First-principles data

Compound, Symmetry, System, Method, Remark, Result
triclinic Zn3CdTe4, P1, "Hg_Cd, 1/4 substitution", r2SCAN, -, lattice parameter along the a axis 4.390 Å; b-axis lattice constant 7.623 Å; lattice parameter c 7.636 Å; average distance from the dopant site to its 4 nearest neighbors 2.813 Å; ΔV_atom/V_atom 0.015 %
triclinic Al2Ga5InSb8, P1, "In_Al[0] (site 1 of 2), 32-atom cell, μi = μi(pure element)", r2SCAN, -, defect formation energy 0.23 eV
trigonal Al3Ga5N6As2, P3m1, "V_N[0] (site 3 of 6), 48-atom cell, μi = μi(pure element)", HSE06, doubtful: it includes the strain energy of another functional's geometry, defect formation energy 1.33 eV
tetragonal Ag3Pt, I4/mmm, "(100)-oriented surface, 6.1 Å slab", r2SCAN, -, work function φ 4.58 eV
RhCu2Al3, P-3m1, -, r2SCAN, -, density of states within about 0.2 eV of the Fermi energy 0.217 states/eV per atom
monoclinic Al3GaP2Sb2, Cm, -, HSE06, -, V/N 24.5 Å³ per atom
monoclinic RbCs2I3Br6, C2/m, -, PBEsol, -, theoretical band-gap energy 1.73 eV
monoclinic Nb2NiS4Se2, C2/m, -, SG4, -, density of states within about 0.2 eV of the Fermi energy 0.199 states/eV per atom
gamma-molybdenum monocarbide, P-6m2, "Ag_Mo, 1/18 substitution", BLYP, -, density of states within about 0.4 eV of the Fermi energy 0.309 states/eV per atom
rhombohedral Co12Ir3RuNb8, R-3m, -, r2SCAN, -, mass per unit volume 11.10 g cm⁻³; average nearest-neighbor distance ⟨dNN⟩ 2.526 Å; lattice parameter along the a axis 9.522 Å; lattice parameter c 12.17 Å; Ir–neighbour distance averaged over the 6 closest atoms 2.454 Å; Ru–neighbour distance averaged over the 6 closest atoms 2.436 Å
monoclinic AsP5, Cm, "two-dimensional (2D) nanosheet, 2-layer", rev-vdW-DF2, doubtful, electron affinity 4.57 eV
cubic PdMoTiZr, F-43m, "(110)-oriented surface, 9.1 Å slab", r2SCAN+SOC, doubtful: it includes the strain energy of another functional's geometry, surface energy 2.11 J/m2